* SrHgF6 in R-3m: DFT (r2SCAN) V_zz(Hg) -10.8 ×10²¹ V/m², mercury electric field gradient (EFG) asymmetry parameter 0.00
* Ga2GeTe in I-42d, H interstitial (H(i)): hybrid DFT (HSE06) (1+/1-) charge transition level above the VBM 0.60 eV, (1+/1-) charge transition level below the CBM 0.53 eV
* Sc7Au2Te2 in Imm2: DFT (r2SCAN) V_zz(Au) 17.3 ×10²¹ V/m², gold electric field gradient (EFG) asymmetry parameter 0.36, magnitude of e²qQ/h at the Au site 229 MHz, highest zero-field quadrupole resonance frequency of the Au nuclei 117 MHz
* Ga2S3 in Cm: r2SCAN with spin–orbit coupling thermoelectric power of the undoped crystal at 900 K with density-of-states scattering -973 μV K⁻¹
* Bi2O2Se(103) [I4/mmm]/SnNb2O6(11-1) [C2/c] heterojunction: r2SCAN+rVV10 with HSE06 band edges conduction band lineup (Bi2O2Se measured from SnNb2O6) -1.88 eV
* KHgAlF6 in P-31c: DFT (r2SCAN) V_zz(Hg) 17.6 ×10²¹ V/m², mercury electric field gradient (EFG) asymmetry parameter 0.00
* ordered Hg0.25Zn0.75S in Pmn2_1: DFT (r2SCAN) V_zz(Hg) -2.23 ×10²¹ V/m², mercury electric field gradient (EFG) asymmetry parameter 0.08, magnitude of e²qQ/h at the Hg site 20.9 MHz, highest zero-field quadrupole resonance frequency of the Hg nuclei 10.5 MHz
* Ca8Au2Al in C2/m: DFT (r2SCAN) V_zz(Au) -5.20 ×10²¹ V/m², gold electric field gradient (EFG) asymmetry parameter 0.59, magnitude of e²qQ/h at the Au site 68.8 MHz, highest zero-field quadrupole resonance frequency of the Au nuclei 36.3 MHz
* EuIr2 in Fd-3m: DFT (r2SCAN) V_zz(Ir) -22.8 ×10²¹ V/m², iridium electric field gradient (EFG) asymmetry parameter 0.00, magnitude of e²qQ/h at the Ir site 449 MHz, highest zero-field quadrupole resonance frequency of the Ir nuclei 224 MHz
* C16H10S2 in P-1: r2SCAN+rVV10 mean Bader charge on hydrogen atoms 0.08 e
* amorphous As13Sb10Te77: DFT (r2SCAN) zero-frequency dielectric constant 28.425
* Zr3Pt2 in P4/mbm: DFT (r2SCAN) V_zz(Pt) 36.9 ×10²¹ V/m², platinum electric field gradient (EFG) asymmetry parameter 0.14